Simulation summary

formula, theory, remark, "ETS − EIS, with the adsorbed reactant as initial state [eV]"
the reaction CHCCHCHCC* → CCCHCHCC* + H* on Rh(100), optB88-vdW//rev-vdW-DF2, the same calculation in rev-vdW-DF2 missed its lab check, 0.86